- the reaction cyclo[CCCH2CH2CHCHCH2CH2]* + O* → cyclo[CCCH2CH2CHCHCH2CH]* + OH* on Ru(0001): r2SCAN+rVV10//rev-vdW-DF2 (remark: not checked against measurements) ΔrE for separately adsorbed species 0.45 eV
- Si(111) with a monolayer of H (one on each outermost Si atom), etch step (*Si)3SiH + I(g) → (*Si)3Si• + HI(g) (I• taking H), 1.15 nm² surface cell: rev-vdW-DF2//r2SCAN+rVV10 (remark: not checked against measurements; the product is barely a minimum; without the halogen atom's spin-orbit coupling) energy change on forming the adsorbed products from the separated reactants -0.20 eV
- reaction MoO(PhEt)* → Mo(PhEt)* + O* on Mo(321), PhEt: ethylbenzene: optB88-vdW//rev-vdW-DF2 (remark: this method puts whole depositions too far uphill) ΔrE for separately adsorbed species 0.12 eV
- SiCl₄* → SiCl₃* + Cl* on C49 TiSi₂(021) (Si-terminated, a < c < b setting): RPBE//rev-vdW-DF2 (remark: not checked against measurements) ΔrE for separately adsorbed species -0.62 eV
- splitting of Al(CH₃)₃Cl* into Al(CH₃)₂Cl* and CH₃* on the Al₃Ta(110) surface with aluminum as the outermost layer: RPBE//rev-vdW-DF2 (remark: this method puts whole depositions too far uphill) ΔrE for separately adsorbed species -0.45 eV
- elementary step N₂H₄* + * → NH₂NH* + H* on Ni(111): optB88-vdW//rev-vdW-DF2 (remark: not checked against measurements) ΔrE for separately adsorbed species -0.47 eV
- NH₂* + O* -> NH* + OH* on Co (0001): rev-vdW-DF2 (remark: not checked against measurements) ΔrE for separately adsorbed species -0.16 eV
- CHCHCHC(ads) → CCHCHC(ads) + H(ads) on NiAl(110) with mixed Al/Ni termination: rev-vdW-DF2 (remark: not checked against measurements) ΔrE for separately adsorbed species 0.29 eV
- fluorinated monoclinic HfO2(-111), with 18.3 F per nm², ligand transfer F* + AlCl3 → Cl* + AlFCl2, which hands Cl to a top Hf atom (originally bonded to 5 F and 3 O), 1.31 nm² cell: rev-vdW-DF2//r2SCAN+rVV10 (remark: not checked against measurements; other bonds change too; the starting site has a lower form; the surface is metastable, as it has a lower form) overall reaction energy, separated reactants to separated products 0.18 eV
- otherwise clean Si(001) 2×1 surface with one Ge atom in the nearest equivalent outermost-layer site not bonded to the site, reaction PH2* → PH* + H* (decomposition of an adsorbed fragment; the group's H moves to a surface Si atom that is two bonds from its site, and its P atom bonds to a surface Ge atom that is two bonds from its site) at the two atoms of one dimer (Si-PH2 and Si-H), 2.36 nm² surface cell: RPBE//r2SCAN+rVV10 (remark: not checked against measurements; a bare dimer is flat rather than buckled in some state) ΔE to the best-site product found -0.48 eV
- a-Al₂O₃ slab with 7.2 surface OH per nm², reaction AlMe3 → AlMe2* + Me* (AlMe3 = trimethylaluminium) at a full inhibitor layer of acetic acid (bound by AcOH + OH* → C2H3O2* + H2O; 5.4 per nm²), less one molecule per cell,, 1.11 nm² supercell: ωB97M-V//r2SCAN+rVV10 (remark: not checked against measurements; one patch of a glass that a learned potential made; other bonds change too; the reference layer relaxed to a lower form; the slab has a lower form) energy of the adsorbed products relative to the separated reactants 0.24 eV
- SiFI₂* → SiI₂* + F* on the Si-terminated tetragonal WSi₂(112) surface: optB88-vdW//rev-vdW-DF2 (remark: not checked against measurements; the surface itself rearranges; a pose with a barely broken bond is lower) ΔrE for separately adsorbed species -0.38 eV